bare amorphous Al₂O₃ substrate, surface O atom (bonded to 2 Al; 3.7 Å below the adsorbate-free surface's top heavy atom) beside reacted MeOH (split into CH3O (on Al) and H (on O)), coverage 0.90 per nm² | r²SCAN+rVV10 (remark: one small patch, and a learned potential made the glass; other products may be lower) | length of the shortest oxygen–aluminum bond: 1.69 Å | longest O–Al bond: 1.70 Å